DFT results

PBEsol gives rhombohedral ordered Mg$_{0.5}$Hg$_{0.5}$Se$_{0.5}$Te$_{0.5}$ in R3m, no. 160 an elastic constant C33 of 60.97 GPa, an elastic constant C44 of 11.15 GPa, a Poisson's ratio (Hill average) of 0.354, a longitudinal speed of sound in a polycrystal of 3.202 km/s, a transverse speed of sound in a polycrystal of 1.523 km/s and an elastic Debye temperature of 163.3 K.